α-PbO2-type TiO2 with 4 Al for Ti and 2 O vacancies in 12 formula units (one quasi-random cell, stress-free, space group P1) was studied in HSE06 on r2SCAN+rVV10 geometries (remark: not checked against measurements; the α-PbO2-type cell is partly reconstructed; the α-PbO2-type cell's phonons weren't tested), where its calculated energy gap equals 4.80 eV.
Within r2SCAN+rVV10 with HSE06 band edges, a W_i center in ordered InAs0.25P0.75 [P-43m] (ordered alloy, at the chemical-potential limit that minimizes the defect formation energy, μ_W = -0.17 eV referenced to the element) (remark: a lower state may be missing; the defect may not keep this charge in a larger cell; an unsure finite-size correction; not checked against measurements) is found to have an energy of formation for net charge +5 with the electron chemical potential at the VBM of 3.48 eV.